Computed values

r2SCAN ΔSCF on r2SCAN+rVV10 geometries run on amorphous InGaZnO4 with 6.9 OH groups/nm², C atom (in C4H10Al; bonded to 2 H, C and Al; C-C 1.53 Å, C-Al 1.97 Å) of reacted AlEt3 (split into C4H10Al (on O) and C2H5 (on Ga)), 0.86 nm⁻² coverage (remark: not checked against measurements; one small patch, and a learned potential made the glass; the surface is metastable, as it has a lower form; other products may be lower) finished: C 1s binding energy shift relative to C bonded to 2 H, C and Al in gas-phase triethylaluminum = -1.03 eV, initial-state part of the C 1s shift (relative to C bonded to 2 H, C and Al in gaseous AlEt3) = -0.13 eV, final-state (screening) part of the C 1s shift (relative to C bonded to 2 H, C and Al in gaseous AlEt3) = -0.90 eV
transition-state theory on optB88-vdW//r2SCAN+rVV10 run on amorphous SiO2 with 4.1 OH/nm², reaction [C2H3O2]* + AlMe3 → Me* + [C2H3O2]AlMe2 (AlMe3 = trimethylaluminium) at a full inhibitor layer of acetic acid (bound by AcOH + OH* → C2H3O2* + H2O; 3.4 per nm²), 1.45 nm² surface unit cell, gas-phase pressure of 10 Pa (remark: not checked against measurements; from a constrained structure, not a true saddle; one patch of a glass that a learned potential made; the slab has a lower form; with estimated vibrations) finished: lg(r_net / s⁻¹) per site, competing pathways excluded, T = 150 °C = -1.3, lg(r_net / s⁻¹) per site, competing pathways excluded, T = 250 °C = -1.1, lg(r_net / s⁻¹) per site, competing pathways excluded, T = 350 °C = -1.1